{"formula": "LiGeTaWO8", "sg": "P-421m", "xc": "DFT-r2SCAN", "net magnetization [μB per atom]": 0.00}
{"formula": "bismuth tantalum oxide Bi₇Ta₃O₁₈", "sg": "C2/m, monoclinic", "xc": "DFT-r2SCAN", "O vacancy formation energy E_vac at the surface [eV]": 3.98}
{"formula": "tungstenite (tungsten disulphide)", "sg": "P6₃/mmc, hexagonal", "xc": "r2SCAN+rVV10", "formation enthalpy [eV per atom]": -0.92, "observed": "formation enthalpy -259.4 kJ/mol (hexagonal, 298 K)"}
{"formula": "CaLa2Sb2", "sg": "P4/mbm", "xc": "r2SCAN+rVV10", "γ (most stable face and termination) [J m⁻²]": 0.85, "work function of the most stable termination of the lowest-energy surface [eV]": 3.03}